| Formula | Space group | System | Theory | Remark | Result |
|---|---|---|---|---|---|
| alpha-Al2O3 | R-3c | selenium dopant on an oxygen site, charge +1, spin 1/2, about C2 symmetry, nucleus: O with 4 Al at 1.83 to 2.11 Å, 2.77 Å from the atom with the most spin, mean of 2 alike | r2SCAN on HSE06 geometries | this charge is never the stable one | ¹⁷O quadrupole coupling constant 2.34 MHz; spin density integrated over the atom's Voronoi cell 0.015 electrons |
| tetragonal HfSiO4 | I4_1/amd | copper dopant on a hafnium site, charge -2, spin 1/2, about C2v symmetry, nucleus: O with 1 Si at 1.61 Å, 1 Cu at 2.11 Å and 1 Hf at 2.17 Å, 2.11 Å from the atom with the most spin, mean of 2 alike | PBEsol on HSE06 geometries | the sign means little, as η is near 1 | ¹⁷O quadrupole coupling constant 3.22 MHz |
| m-HfO2 | - | lutetium dopant on a hafnium site complexed with a scandium dopant on a hafnium site, charge -1, spin 1/2, about C1 symmetry, nucleus: O with 3 Hf at 2.04 to 2.19 Å, 2.71 Å from the atom with the most spin | PBEsol on HSE06 geometries | this charge is never the stable one; the sign means little, as η is near 1 | ¹⁷O quadrupole coupling constant -1.52 MHz |
| baddeleyite (ZrO2) | - | osmium dopant on a zirconium site, charge +2, spin 1, about C1 symmetry, nucleus: O with 1 Os at 2.02 Å and 3 Zr at 2.24 to 2.39 Å, 2.02 Å from the atom with the most spin | r2SCAN on HSE06 geometries | - | ¹⁷O quadrupole coupling constant -5.39 MHz; spin density integrated over the atom's Voronoi cell 0.097 electrons |
| HfZrO4 | Pc | tungsten dopant on a hafnium site complexed with an yttrium dopant on a zirconium site, polar orthorhombic phase, Hf and Zr in alternate (001) planes, charge -1, spin 1, about C1 symmetry, nucleus: O with 1 W at 2.10 Å, 2 Zr at 2.15 to 2.30 Å and 1 Hf at 2.22 Å, 2.1 Å from the atom with the most spin | HSE06 | the sign means little, as η is near 1 | ¹⁷O quadrupole coupling constant -1.50 MHz; ηQ 0.99 |
| C-type Y2O3 | - | nitrogen dopant on an oxygen site complexed with an yttrium vacancy, charge 0, spin 1, on the Y site with 6 O at a mean 2.28 Å, about C1 symmetry, nucleus: O with 1 N at 1.26 Å and 2 Y at 2.61 to 2.63 Å, 1.26 Å from the atom with the most spin | r2SCAN on HSE06 geometries | - | ¹⁷O quadrupole coupling constant -8.06 MHz; spin density integrated over the atom's Voronoi cell 0.549 electrons |
| hexagonal La2O3 | - | germanium dopant on a lanthanum site complexed with a nitrogen dopant on an oxygen site, charge +3, spin 1/2, on the O site with 4 La at a mean 2.39 Å, about C1 symmetry, nucleus: O with 5 La at 2.42 to 2.99 Å, 3.08 Å from the atom with the most spin | r2SCAN on HSE06 geometries | - | ¹⁷O quadrupole coupling constant 0.75 MHz; spin density integrated over the atom's Voronoi cell 0.036 electrons |
| low quartz (SiO2) | - | zirconium dopant on a silicon site complexed with a sodium interstitial, charge 0, spin 1/2, about C1 symmetry, nucleus: O with 2 Si at 1.62 Å, 3.03 Å from the atom with the most spin | r2SCAN on HSE06 geometries | this charge is never the stable one | ¹⁷O quadrupole coupling constant -4.92 MHz; spin density integrated over the atom's Voronoi cell 0.033 electrons |
| monoclinic InGaZnO4 | P2/m | lithium dopant on a zinc site complexed with a zinc-on-gallium antisite, Ga and Zn ordered in rows, charge -1, spin 1/2, about C1 symmetry, nucleus: O with 2 Ga at 1.85 to 1.90 Å and 1 Zn at 1.99 Å, 2.83 Å from the atom with the most spin | r2SCAN on HSE06 geometries | - | ¹⁷O quadrupole coupling constant 5.60 MHz; spin density integrated over the atom's Voronoi cell 0.035 electrons |